DFT results

| compound | space group | system | theory | mean electron effective mass [electron masses] |
|---|---|---|---|---|
| LiAsO3 | R-3c | +1.5% biaxial strain in the (0001) plane | GLLB-SC | 0.56 |